Calculated properties

α-quartz SiO2(0001) with 9.7 geminal silanols per nm², band of the O-H stretch of hydrogen-bonded OH bonded to Si (3 modes per cell) at the reacting site after the step O-H* + HfCl4 → O-HfCl3* + HCl, 1.4 nm² cell | r²SCAN+rVV10 (remark: such values missed their lab check in r2SCAN+rVV10; the product may have lower forms; rough for a hydrogen-bonded group) | anharmonic frequency (Morse estimate) 3085 cm^-1